Calculated properties

| crystal | space group | theory | E$_f$ [eV/atom] | experiment |
|---|---|---|---|---|
| Nb$_4$CoNi | #97 | DFT-r2SCAN | -0.14 | - |
| CaY$_2$Ga$_6$ | #191 | DFT-r2SCAN | -0.70 | - |
| MoRhPt$_3$ | #8 | DFT-r2SCAN | -0.24 | - |
| LaCuAl$_2$Si | #107 | DFT-r2SCAN | -0.57 | - |
| CrF3·9H2O | R3 | r2SCAN+U+rVV10 | -1.34 | - |
| LaAl$_4$ | #74 | DFT-r2SCAN | -0.34 | LaAl4 (β'): formation enthalpy = -176 kJ/mol |
| Sc$_5$PtAu$_4$ | #123 | DFT-r2SCAN | -0.95 | - |
| BaPd$_2$Zn | #59 | DFT-r2SCAN | -0.60 | - |
| Sr$_3$PbH$_2$ | #63 | r2SCAN+rVV10 | -0.70 | - |
| CaMgAu2Ga | I-4m2 | DFT-r2SCAN | -0.64 | - |
| LiAgIn2S4 | I-4 | DFT-r2SCAN | -0.85 | - |
| TlUSbO$_6$ | #74 | DFT-r2SCAN | -2.20 | - |
| Ta$_4$Nb$_2$Mo | #2 | DFT-r2SCAN | -0.04 | - |
| CaMgBi | #139 | r2SCAN+rVV10 | -0.73 | - |
| CaPd$_2$Au | #123 | DFT-r2SCAN | -0.64 | - |
| Mg$_5$Al | #189 | DFT-r2SCAN | 0.02 | - |
| Rb$_3$HSe$_2$O$_8$ | #15 | DFT-r2SCAN | -1.38 | - |
| TiPt5Al | P4/mmm | DFT-r2SCAN | -0.90 | - |
| Y10RuGa3 | P63/mmc | DFT-r2SCAN | -0.40 | - |
| Ba$_3$Sb$_4$Se$_9$ | #14 | r2SCAN+rVV10 | -1.12 | - |
| Cs$_3$LiPu$_2$Cl$_9$ | #164 | r2SCAN+rVV10 | -2.40 | - |
| K$_2$Pb(CO$_3$)$_2$ | #166 | DFT-r2SCAN | -1.71 | - |
| monoclinic C6H10BaNiO11 | Cc | r2SCAN+U+rVV10 | -1.19 | - |
| Ca3AuIn3Ge2 | P-62m | DFT-r2SCAN | -0.69 | - |
| C$_{24}$H$_{10}$Cr$_2$F$_4$O$_{10}$P$_2$ | #2 | r2SCAN+rVV10 | -0.47 | - |
| Y$_4$AgS$_2$ | #63 | DFT-r2SCAN | -1.41 | - |
| Rh$_6$B$_2$P | #12 | DFT-r2SCAN | -0.42 | - |
| CsAlH$_2$ | #63 | DFT-r2SCAN | -0.26 | - |
| Zr$_2$Ir$_2$Ga | #15 | DFT-r2SCAN | -0.86 | - |
| KTaBr6 | F-43m | r2SCAN+rVV10 | -1.28 | - |
| Mn2RhSe4 | Cm | DFT-r2SCAN | -0.69 | - |
| KPt$_2$F$_{11}$ | #72 | DFT-r2SCAN | -1.65 | - |